Simulation summary

monoclinic Cl3GaRb [P21/c]; r2SCAN+rVV10; band centre from the valence band top (filled shells, Cl 3p): -2.18 eV
La5AuSe8 [I-4]; r2SCAN+rVV10; band centre from the valence band top (filled shells, Se 4p): -2.66 eV
orthorhombic Bi2Cs3Y [Ibam]; r2SCAN+rVV10; band centre from the valence band top (filled shells, Bi 6p): -0.98 eV
CsNaPuCl6 [P-31c]; r2SCAN+U; band centre from the valence band top (filled shells, Cl 3p): -1.23 eV
TlCdZnCl5 [C2/c]; r2SCAN+rVV10; band centre from the valence band top (filled shells, Zn 3d): -5.32 eV; electrons per atom (filled shells, Cl 3p): 5.6; band centre from the valence band top (filled shells, Cl 3p): -1.82 eV
tetragonal Br5InRb4 [I4]; r2SCAN+rVV10; band centre from the valence band top (filled shells, Br 4p): -2.01 eV
orthorhombic As2Ca2Ge [Cmc21]; DFT-r2SCAN; band centre from the valence band top (filled shells, As 4p): -2.67 eV
trigonal Cl6KYZn [P-31c]; r2SCAN+rVV10; band centre from the valence band top (filled shells, Cl 3p): -1.09 eV
orthorhombic AgBaCeSSe2 [Cmcm]; r2SCAN+rVV10; band centre from the valence band top (filled shells, Ce 4f): -0.26 eV; electrons per atom (filled shells, Se 4p): 4.9; band centre from the valence band top (filled shells, Se 4p): -2.82 eV; electrons per atom (filled shells, S 3p): 4.9; band centre from the valence band top (filled shells, S 3p): -3.66 eV
defect chalcopyrite zinc indium telluride; r2SCAN+rVV10; band centre from the valence band top (filled shells, Te 5s): -10.84 eV; electrons per atom (filled shells, Te 5p): 4.5; band centre from the valence band top (filled shells, Te 5p): -2.24 eV
monoclinic Ba2Cs3PaTe6 [C2/m]; r2SCAN+rVV10; band centre from the valence band top (filled shells, Pa 5f): -0.55 eV; electrons per atom (filled shells, Te 5s): 1.8; band centre from the valence band top (filled shells, Te 5s): -9.51 eV; electrons per atom (filled shells, Te 5p): 4.9; band centre from the valence band top (filled shells, Te 5p): -0.99 eV
Ca3PbBr6Cl2 [C2/m]; r2SCAN+rVV10; band centre from the valence band top (filled shells, Cl 3p): -2.24 eV
Ce3CuSnS7 [P63]; DFT-r2SCAN; band centre from the valence band top (filled shells, Sn 5s): -9.44 eV; electrons per atom (filled shells, Sn 5p): 1.9; electrons per atom (filled shells, S 3p): 4.7; band centre from the valence band top (filled shells, S 3p): -3.32 eV
triclinic Rb2SSe2Sn [P-1]; r2SCAN+rVV10; band centre from the valence band top (filled shells, Se 4p): -0.86 eV; electrons per atom (filled shells, S 3p): 4.8; band centre from the valence band top (filled shells, S 3p): -2.04 eV
monoclinic Ga2S2Te [Cc]; r2SCAN+rVV10; band centre from the valence band top (filled shells, Te 5p): -2.18 eV; electrons per atom (filled shells, S 3p): 4.6; band centre from the valence band top (filled shells, S 3p): -2.70 eV
rhombohedral AlGeTe [R-3m]; r2SCAN+rVV10; band centre from the valence band top (filled shells, Te 5s): -11.89 eV; electrons per atom (filled shells, Te 5p): 4.3; band centre from the valence band top (filled shells, Te 5p): -3.41 eV